Simulation summary

VNi14Sn (P4/mmm)
functional: DFT-r2SCAN
electrons per atom (filled shells, V 3d): 3.9
band centre from the Fermi level (filled shells, V 3d): -2.52 eV
electrons per atom (filled shells, Ni 3d): 8.8
band centre from the Fermi level (filled shells, Ni 3d): -2.25 eV
electrons per atom (filled shells, Sn 5s): 1.4
band centre from the Fermi level (filled shells, Sn 5s): -9.27 eV

CaMgZn10 (Pmmm)
functional: DFT-r2SCAN
electrons per atom (filled shells, Zn 3d): 10
band centre from the Fermi level (filled shells, Zn 3d): -7.85 eV

La2IrPt3Al4 (P-4m2)
functional: DFT-r2SCAN
electrons per atom (filled shells, Pt 5d): 9.0
band centre from the Fermi level (filled shells, Pt 5d): -3.92 eV
electrons per atom (filled shells, Al 3p): 2.1
band centre from the Fermi level (filled shells, Al 3p): -3.34 eV

Li2BiSbSe4 (P2/m)
functional: DFT-r2SCAN
electrons per atom (filled shells, Se 4p): 4.8
band centre from the valence band top (filled shells, Se 4p): -2.47 eV

Sc6Sn2O (Fm-3m)
functional: DFT-r2SCAN
electrons per atom (filled shells, O 2p): 5.0
band centre from the Fermi level (filled shells, O 2p): -6.82 eV

Sc2ZrRu5Si2 (P4/mbm)
functional: DFT-r2SCAN
electrons per atom (filled shells, Sc 3d): 1.7
band centre from the Fermi level (filled shells, Sc 3d): -1.86 eV
electrons per atom (filled shells, Zr 4d): 2.9
band centre from the Fermi level (filled shells, Zr 4d): -2.30 eV
electrons per atom (filled shells, Ru 4d): 7.5
band centre from the Fermi level (filled shells, Ru 4d): -2.26 eV

Cu2CdO4 (I41/a)
functional: DFT-r2SCAN
electrons per atom (filled shells, Cu 3d): 9.0
band centre from the valence band top (filled shells, Cu 3d): -3.21 eV
electrons per atom (filled shells, Cd 4d): 9.9
band centre from the valence band top (filled shells, Cd 4d): -6.45 eV
electrons per atom (filled shells, O 2p): 5.0
band centre from the valence band top (filled shells, O 2p): -3.08 eV

CeNiRuGe2 (P4/nmm)
functional: DFT-r2SCAN
electrons per atom (filled shells, Ru 4d): 7.4
band centre from the Fermi level (filled shells, Ru 4d): -2.14 eV
electrons per atom (filled shells, Ge 4s): 1.3
band centre from the Fermi level (filled shells, Ge 4s): -8.94 eV
electrons per atom (filled shells, Ge 4p): 2.8
band centre from the Fermi level (filled shells, Ge 4p): -3.22 eV

Cs2VOF5 (I4mm)
functional: DFT-r2SCAN
electrons per atom (filled shells, F 2p): 5.6
band centre from the valence band top (filled shells, F 2p): -1.70 eV

FrBa2Cr2F11 (I4/mmm)
functional: r2SCAN+U
electrons per atom (filled shells, Ba 5p): 6.0
band centre from the valence band top (filled shells, Ba 5p): -10.51 eV
electrons per atom (filled shells, Cr 3d): 3.9
band centre from the valence band top (filled shells, Cr 3d): -1.94 eV
electrons per atom (filled shells, F 2p): 5.7
band centre from the valence band top (filled shells, F 2p): -3.40 eV

Cd3PI2Cl (Pm)
functional: r2SCAN+rVV10
electrons per atom (filled shells, Cd 4d): 10
band centre from the valence band top (filled shells, Cd 4d): -8.12 eV
electrons per atom (filled shells, P 3p): 4.6
band centre from the valence band top (filled shells, P 3p): -1.51 eV
electrons per atom (filled shells, I 5p): 5.6
band centre from the valence band top (filled shells, I 5p): -2.15 eV

Pa6NpN12 (R-3)
functional: DFT-r2SCAN
electrons per atom (filled shells, Np 5f): 3.8
band centre from the valence band top (filled shells, Np 5f): -1.15 eV
electrons per atom (filled shells, N 2p): 3.7
band centre from the valence band top (filled shells, N 2p): -2.21 eV

CoNi2Sn4 (C2/m)
functional: DFT-r2SCAN
electrons per atom (filled shells, Sn 5p): 2.7
band centre from the Fermi level (filled shells, Sn 5p): -3.59 eV

LaRu2SbN (Cmcm)
functional: DFT-r2SCAN
electrons per atom (filled shells, Sb 5s): 1.4
band centre from the Fermi level (filled shells, Sb 5s): -10.64 eV
electrons per atom (filled shells, Sb 5p): 3.2
band centre from the Fermi level (filled shells, Sb 5p): -4.31 eV
electrons per atom (filled shells, N 2p): 3.8
band centre from the Fermi level (filled shells, N 2p): -5.82 eV

NdTm3S6 (P21/m)
functional: DFT-r2SCAN
electrons per atom (filled shells, Nd 5d): 1.8
electrons per atom (filled shells, Tm 5d): 1.8
electrons per atom (filled shells, S 3p): 4.7
band centre from the valence band top (filled shells, S 3p): -2.25 eV

Ba5AcS6 (C2/m)
functional: r2SCAN+rVV10
electrons per atom (filled shells, Ba 5p): 6.0
band centre from the Fermi level (filled shells, Ba 5p): -14.31 eV
electrons per atom (filled shells, Ac 6d): 2.0
electrons per atom (filled shells, Ac 5f): 0.4
band centre from the Fermi level (filled shells, Ac 5f): -3.64 eV
electrons per atom (filled shells, S 3p): 5.3

LaY2ScO (P4/mmm)
functional: DFT-r2SCAN
electrons per atom (filled shells, Sc 3d): 1.6
band centre from the Fermi level (filled shells, Sc 3d): -0.65 eV
electrons per atom (filled shells, O 2p): 4.9
band centre from the Fermi level (filled shells, O 2p): -5.40 eV

SmRhZn (Pnma)
functional: DFT-r2SCAN
electrons per atom (filled shells, Sm 5d): 2.3
band centre from the Fermi level (filled shells, Sm 5d): -2.45 eV
electrons per atom (filled shells, Rh 4d): 8.6
band centre from the Fermi level (filled shells, Rh 4d): -2.32 eV
electrons per atom (filled shells, Zn 3d): 9.9
band centre from the Fermi level (filled shells, Zn 3d): -7.24 eV

LaY12In3 (P4/mmm)
functional: DFT-r2SCAN
electrons per atom (filled shells, La 5d): 2.7
band centre from the Fermi level (filled shells, La 5d): -1.02 eV
electrons per atom (filled shells, La 4f): 0.1
band centre from the Fermi level (filled shells, La 4f): -0.56 eV
electrons per atom (filled shells, Y 4d): 2.0
band centre from the Fermi level (filled shells, Y 4d): -1.12 eV

LaPdAuGa2 (P4/nmm)
functional: DFT-r2SCAN
electrons per atom (filled shells, Au 5d): 9.5
band centre from the Fermi level (filled shells, Au 5d): -5.35 eV
electrons per atom (filled shells, Ga 4s): 1.2
band centre from the Fermi level (filled shells, Ga 4s): -6.55 eV
electrons per atom (filled shells, Ga 4p): 2.2
band centre from the Fermi level (filled shells, Ga 4p): -2.90 eV

Lu3Ni2Ge3 (Cmcm)
functional: DFT-r2SCAN
electrons per atom (filled shells, Ge 4s): 1.3
band centre from the Fermi level (filled shells, Ge 4s): -9.15 eV
electrons per atom (filled shells, Ge 4p): 3.1
band centre from the Fermi level (filled shells, Ge 4p): -3.18 eV

BaSn4Bi (Immm)
functional: DFT-r2SCAN
electrons per atom (filled shells, Bi 6s): 1.9
band centre from the Fermi level (filled shells, Bi 6s): -10.79 eV
electrons per atom (filled shells, Bi 6p): 3.2
band centre from the Fermi level (filled shells, Bi 6p): -2.64 eV

AcHfIrO6 (P312)
functional: DFT-r2SCAN
electrons per atom (filled shells, Ac 6d): 0.9
band centre from the valence band top (filled shells, Ac 6d): -3.98 eV
electrons per atom (filled shells, Ac 5f): 0.4
band centre from the valence band top (filled shells, Ac 5f): -3.37 eV
electrons per atom (filled shells, Hf 5d): 1.7
band centre from the valence band top (filled shells, Hf 5d): -4.38 eV

TcP2O7 (P21)
functional: DFT-r2SCAN
electrons per atom (filled shells, Tc 4d): 4.7
band centre from the valence band top (filled shells, Tc 4d): -3.36 eV
electrons per atom (filled shells, P 3p): 1.1
band centre from the valence band top (filled shells, P 3p): -6.56 eV
electrons per atom (filled shells, O 2p): 5.0
band centre from the valence band top (filled shells, O 2p): -4.20 eV